We ran HSE06 on r²SCAN geometries on an In atom (bonded to 5 O; 2.97 Å from the defect) at interstitial H (charge -1; as a hydroxyl; nearest metals Zn at 2.6 Å, Ga at 2.7 Å, In at 2.7 Å, Zn at 2.8 Å and Ga at 2.8 Å) in InGaZnO₄ (amorphous) (remark: such values missed their lab check, which had only other elements; a learned potential made the glass; metals trap two of the electrons, and in HSE06 such forms are almost never as stable as charge +1) and found that its C_Q(¹¹⁵In) is -146 MHz.